Calculations on Ca2N2F (C2/c) with HSE06+SOC yield a undoped conductivity over relaxation time (300 K) of 180 ×10¹⁸ per Ω m s, a undoped conductivity over relaxation time (600 K) of 180 ×10¹⁸ per Ω m s and a undoped conductivity over relaxation time (900 K) of 180 ×10¹⁸ per Ω m s.

Calculations on LuAgSi (P-62m) with HSE06+SOC yield a undoped conductivity over relaxation time (300 K) of 45 ×10¹⁸ per Ω m s, a undoped conductivity over relaxation time (600 K) of 48 ×10¹⁸ per Ω m s and a undoped conductivity over relaxation time (900 K) of 52 ×10¹⁸ per Ω m s.

Calculations on Ca2GaGeP (P21/m) with HSE06+SOC yield a undoped conductivity over relaxation time (300 K) of 0.0046 ×10¹⁸ per Ω m s, a undoped conductivity over relaxation time (600 K) of 0.33 ×10¹⁸ per Ω m s and a undoped conductivity over relaxation time (900 K) of 1.6 ×10¹⁸ per Ω m s.

Calculations on CuInTiS4 (Imma) with r²SCAN+SOC (remark: The undoped crystal's own electrons and holes change the coefficient by 10 μV/K or more up to 10¹⁹ per cm³ at 300 K, up to 10²⁰ at 600 K and up to 10²¹ at 900 K, and the second set's often at heavier doping and lower temperature too. Those values hang on the gap, and on giving electrons and holes the same relaxation time. r2SCAN can close a real gap. HSE06 gives these bands a gap of 0.58 eV) yield a undoped conductivity over relaxation time (a, 300 K) of 2.3 ×10¹⁸ per Ω m s, a undoped conductivity over relaxation time (a, 600 K) of 5.8 ×10¹⁸ per Ω m s, a undoped conductivity over relaxation time (a, 900 K) of 11 ×10¹⁸ per Ω m s, a undoped conductivity over relaxation time (b, 300 K) of 0.43 ×10¹⁸ per Ω m s, a undoped conductivity over relaxation time (b, 600 K) of 2.1 ×10¹⁸ per Ω m s and a undoped conductivity over relaxation time (b, 900 K) of 5.2 ×10¹⁸ per Ω m s.

With HSE, we obtain for SmAuSn (P63mc) a undoped conductivity over relaxation time (a, 300 K) of 61 ×10¹⁸ per Ω m s, a undoped conductivity over relaxation time (a, 600 K) of 64 ×10¹⁸ per Ω m s, a undoped conductivity over relaxation time (a, 900 K) of 68 ×10¹⁸ per Ω m s, a undoped conductivity over relaxation time (c, 300 K) of 21 ×10¹⁸ per Ω m s, a undoped conductivity over relaxation time (c, 600 K) of 22 ×10¹⁸ per Ω m s and a undoped conductivity over relaxation time (c, 900 K) of 25 ×10¹⁸ per Ω m s.

With HSE06+SOC, we obtain for Ag2SnTe3 (Cmc21) a undoped conductivity over relaxation time (c, 300 K) of 0.00077 ×10¹⁸ per Ω m s, a undoped conductivity over relaxation time (c, 600 K) of 0.078 ×10¹⁸ per Ω m s and a undoped conductivity over relaxation time (c, 900 K) of 0.43 ×10¹⁸ per Ω m s.

With HSE06+SOC, we obtain for ordered CuGaTe0.5Se1.5 (C2) a undoped conductivity over relaxation time (900 K) of 0.0022 ×10¹⁸ per Ω m s.

Calculations on ZnSn2O5 (Cmcm) with r²SCAN+SOC yield a undoped conductivity over relaxation time (900 K) of 0.00050 ×10¹⁸ per Ω m s.

With HSE06+SOC, we obtain for CdTe (P6422) a undoped conductivity over relaxation time (a, 600 K) of 0.0012 ×10¹⁸ per Ω m s, a undoped conductivity over relaxation time (a, 900 K) of 0.030 ×10¹⁸ per Ω m s, a undoped conductivity over relaxation time (c, 600 K) of 0.0019 ×10¹⁸ per Ω m s and a undoped conductivity over relaxation time (c, 900 K) of 0.044 ×10¹⁸ per Ω m s.

With r²SCAN+SOC, we obtain for Ag2SiTe3 (Cc) (remark: The undoped crystal's own electrons and holes change the coefficient by 10 μV/K or more up to 10¹⁸ per cm³ at 600 K and up to 10¹⁹ at 900 K, and the second set's often at heavier doping and lower temperature too. Those values hang on the gap, and on giving electrons and holes the same relaxation time. r2SCAN usually makes a gap too narrow. HSE06 gives these bands a gap of 0.94 eV) a undoped conductivity over relaxation time (300 K) of 1.2e-05 ×10¹⁸ per Ω m s, a undoped conductivity over relaxation time (600 K) of 0.010 ×10¹⁸ per Ω m s and a undoped conductivity over relaxation time (900 K) of 0.12 ×10¹⁸ per Ω m s.